{"compound": "adsorbed C2H4 on N/Ti-terminated TiN(100)", "method": "rev-vdW-DF2", "C–H bond length in the adsorbate [angstrom]": 1.09, "length of the C–C bond in the adsorbed state [angstrom]": 1.35}
{"compound": "SiF3CH3 adsorbed at the Ru/Si-terminated (110) face of CsCl-type RuSi", "method": "rev-vdW-DF2", "C–H bond length in the adsorbate [angstrom]": 1.10, "C–Si bond length in the adsorbate [angstrom]": 1.83, "longest Si-F bond length in the adsorbate [angstrom]": 1.60}
{"compound": "SiI3CH3 adsorbed on Si-terminated t-MoSi2(112)", "method": "rev-vdW-DF2", "C–H bond length in the adsorbate [angstrom]": 1.10, "C–Si bond length in the adsorbate [angstrom]": 1.87, "longest Si-I bond length in the adsorbate [angstrom]": 2.50}
{"compound": "Mo(N(CH3)2)4 adsorbed on Mo(111)", "method": "rev-vdW-DF2", "C–H bond length in the adsorbate [angstrom]": 1.15}
{"compound": "Al(CH3CH(CH2)CH3)3 on the Al/Rh-terminated RhAl(110) surface", "method": "rev-vdW-DF2", "remark": "some starts fell apart, so it may be short-lived", "C–H bond length in the adsorbate [angstrom]": 1.15}
{"compound": "C2H6 adspecies on the Si termination of Mo5Si3(110)", "method": "rev-vdW-DF2", "C–H bond length in the adsorbate [angstrom]": 1.10, "length of the C–C bond in the adsorbed state [angstrom]": 1.52}
{"compound": "adsorbed CH4 on Hf/N-terminated HfN(100)", "method": "rev-vdW-DF2", "remark": "the program warned about an electronic state", "C–H bond length in the adsorbate [angstrom]": 1.10}
{"compound": "Ru(chd)(CO)3 adsorbed on Ru(10-11)", "system": "chd: 1,3-cyclohexadiene", "method": "rev-vdW-DF2", "remark": "some starts fell apart, so it may be short-lived", "C–H bond length in the adsorbate [angstrom]": 1.17, "longest C-O bond length in the adsorbate [angstrom]": 1.31}
{"compound": "CH4 adsorbed on Pt(111)", "method": "rev-vdW-DF2", "C–H bond length in the adsorbate [angstrom]": 1.10}
{"compound": "SiCl3CH3 adspecies on the Si termination of CoSi2(111)", "method": "rev-vdW-DF2", "C–H bond length in the adsorbate [angstrom]": 1.10, "C–Si bond length in the adsorbate [angstrom]": 1.85, "longest Si-Cl bond length in the adsorbate [angstrom]": 2.06}
{"compound": "C2H6* on γ-TiAl(110) with Al termination", "method": "rev-vdW-DF2", "C–H bond length in the adsorbate [angstrom]": 1.10, "length of the C–C bond in the adsorbed state [angstrom]": 1.53}
{"compound": "CH3I adspecies on the Si termination of NiSi2(111)", "method": "rev-vdW-DF2", "C–H bond length in the adsorbate [angstrom]": 1.09, "C–I bond length in the adsorbate [angstrom]": 2.15}
{"compound": "Si-terminated C49-TiSi2(021) slab (cell edges a < c < b) with adsorbed CH4", "method": "rev-vdW-DF2", "C–H bond length in the adsorbate [angstrom]": 1.10}
{"compound": "CH4 on Ir(111) with 7.8 preadsorbed CH3 per nm²", "system": "1.03 nm² surface supercell", "method": "rev-vdW-DF2", "C–H bond length in the adsorbate [angstrom]": 1.10}
{"compound": "Rh(C2H4)2(acac) adsorbed on Rh(211)", "system": "acac: acetylacetonate", "method": "rev-vdW-DF2", "C–H bond length in the adsorbate [angstrom]": 1.16, "longest Rh-O bond length in the adsorbate [angstrom]": 2.23, "longest C-O bond length in the adsorbate [angstrom]": 1.35}
{"compound": "CH3F adspecies on the Si termination of TaSi2(10-12)", "method": "rev-vdW-DF2", "C–H bond length in the adsorbate [angstrom]": 1.10, "C–F bond length in the adsorbate [angstrom]": 1.41}
{"compound": "SiF3CH3 adsorbate on W(110)", "method": "rev-vdW-DF2", "C–H bond length in the adsorbate [angstrom]": 1.10, "C–Si bond length in the adsorbate [angstrom]": 1.83, "longest Si-F bond length in the adsorbate [angstrom]": 1.60}
{"compound": "SiCl3CH3 on the silicon-terminated PtSi(011) surface, Miller index referred to axes b < a < c", "method": "rev-vdW-DF2", "C–H bond length in the adsorbate [angstrom]": 1.10, "C–Si bond length in the adsorbate [angstrom]": 1.85, "longest Si-Cl bond length in the adsorbate [angstrom]": 2.06}